Crystal  Case  Theory  Remark  Result
Si(100)-(2×1), with one F on each dimer atom  etch step F2(g) → F (on a further Si) + F (on the site's neighbour Si and the site's own Sn), with the surface's Si-Sn (the named bond) parted (the first reaction of F2 near the Sn-Si back bond of (*Si)2SnF2; once the site has reacted with 1 F2; Sn in place of the reacting Si atom), 1.18 nm² cell  rev-vdW-DF2//r²SCAN+rVV10  not checked against measurements  energy change on adsorption of the intact reactant (negative if bound) -0.11 eV; energy change on forming the product from the separated reactants -5.65 eV
α-cristobalite SiO$_2$(101) terminated by 4.9 non-geminal single silanol groups per nm²  reaction O-H* + Y(MeCp)3 → O-Y(MeCp)2* + MeCpH (first ligand exchange), 1.63 nm² simulation cell  ωB97M-V//r²SCAN+rVV10  not checked against measurements  energy of adsorption before reaction, with negative values for bound states -1.48 eV; energy of the separated products relative to the separated reactants -0.84 eV; reaction energy for the lowest-energy site found, between separated reactants and separated products -1.22 eV; pre-desorption reaction energy, from separated reactants to adsorbed products -1.63 eV; ΔE$_{des}$ of the gaseous product 0.79 eV
clean Si$_{0.25}$Ge$_{0.75}$(001)-(2×1) strained to Si (−3.0%)  reaction SiH4(g) → SiH3* + H* (dissociative adsorption) at the two atoms of one dimer (bare Si and bare Si), 2.36 nm² simulation cell  RPBE//r²SCAN+rVV10  not checked against measurements; one random arrangement of the alloy  energy of adsorption before reaction, with negative values for bound states 0.07 eV; E(product) − E(separated reactants) -1.55 eV
amorphous Al$_2$O$_3$ with 7.2 F/nm²  ligand transfer F* + AlH(CH3)2 → H* + AlF(CH3)2, which hands H to a top Al atom (originally bonded to 2 O and 2 F), in-plane supercell area: 1.11 nm2  HSE06-D3(BJ)//r²SCAN+rVV10  not checked against measurements; one patch of a glass that a learned potential made; the surface is metastable, as it has a lower form  energy of adsorption before the reaction step (negative if bound) -1.91 eV; ΔE (separated reactants → separated products) -0.15 eV
clean Ge(001)-2×1 with +1.5% in-plane biaxial strain  reaction SiH2Cl2(g) → SiH2Cl* + Cl* (dissociative adsorption; the two halves go to facing atoms of two dimer rows) at whichever two nearby dimer atoms give the lowest path (bare Ge and bare Ge), 2.64 nm² simulation cell  RPBE//r²SCAN+rVV10  not checked against measurements  energy of adsorption before reaction, with negative values for bound states 0.37 eV; E(product) − E(separated reactants) -0.40 eV; reaction energy at the most stable site found, from separated reactants to product -0.69 eV
clean Si(001)-(2×1) surface  reaction GeH4(g) → GeH3* + H* (dissociative adsorption; GeH3 goes to the C atom and H to the Si atom) at the two atoms of one dimer (bare Si and bare C), 2.36 nm² simulation cell  r²SCAN+rVV10  not checked against measurements  energy of adsorption before reaction, with negative values for bound states -0.44 eV; E(product) − E(separated reactants) -2.04 eV; reaction energy at the most stable site found, from separated reactants to product -2.51 eV
bare cobalt (0001) facet  etch step CCl4(g) → CCl3 (on 2 Co) + Cl (on 3 Co), where the CCl3 is held only through its Cl, with no bond from its C to the surface (CCl4 breaking its C-Cl bond), in-plane supercell area: 0.84 nm2  rev-vdW-DF2//r²SCAN+rVV10  not checked against measurements  energy of adsorption before the reaction step (negative if bound) -0.78 eV
β-Si$_3$N$_4$(0001) with 6.0 surface NH$_2$ and 6.0 surface NH species per square nanometre  reaction N-AlCl2* + NH3 → N-AlCl(NH2)* + HCl (co-reactant's ligand exchange; following N-H* + AlCl3 → N-AlCl2* + HCl; the grafted Al is bonded to one N and two NH2 of the surface), 1.50 nm² simulation cell  ωB97M-V//r²SCAN+rVV10  not checked against measurements  energy of adsorption before reaction, with negative values for bound states -0.43 eV; energy of the separated products relative to the separated reactants 1.27 eV; reaction energy for the lowest-energy site found, between separated reactants and separated products 0.94 eV; pre-desorption reaction energy, from separated reactants to adsorbed products 0.03 eV; ΔE$_{des}$ of the gaseous product 1.24 eV